Calculated properties

Calculations on a surface Hf atom (bonded to 6 O, and to 2 C of the adsorbate; 1.1 Å below the adsorbate-free surface's top heavy atom) beside intact adsorbed C2H4 on bare monoclinic HfO2(-111) (coverage 0.76 per nm²) with r2SCAN ΔSCF on r2SCAN+rVV10 geometries (remark: its lab check passed, but had no case like this; less sure for a transition metal in a compound) yield a XPS chemical shift of Hf 4f7/2 from the substrate component of 0.31 eV, a Hf 4f7/2 initial-state shift vs. the substrate line of 0.28 eV and a Hf 4f7/2 final-state shift vs. the substrate line of 0.03 eV.